{"formula": "Ru3Sr5", "sg": "I4/mcm", "xc": "DFT (r2SCAN)", "magnetization M [μB per atom]": 0.4}